Computed values

Within r2SCAN+rVV10, the (001) LaCrS3 surface in Pnma (6.5 Å thick film) is found to have a magnetic moment per atom of 0.60 μ_B/atom.

VSnS2Se2 in Pm was studied in r²SCAN, where its magnetic moment per atom equals 0.17 μ_B/atom.

Within r2SCAN+D4, the (110) LaCu2F6 surface in C2/m (11.1 Å thick film) is found to have a magnetic moment per atom of 0.11 μ_B/atom.

The (11-20) surface of UHg2 in P6/mmm (5.1 Å film) was studied in r²SCAN, where its magnetic moment per atom equals 1.23 μ_B/atom.

Within r²SCAN, SrRuFeGe2 in I-4m2 is found to have a magnetic moment per atom of 0.48 μ_B/atom.

Within HSE, the (10-10) surface of Fe6SiGe2 in P-62m (5.6 Å film) is found to have a magnetic moment per atom of 1.78 μ_B/atom.

Within r²SCAN, the (10-10) C14 TiZn2 surface in P6_3/mmc (4.3 Å thick film) is found to have a magnetic moment per atom of 0.49 μ_B/atom.

CrSb3SeS7 in R3m was studied in rev-vdW-DF2, where its magnetic moment per atom equals 0.13 μ_B/atom.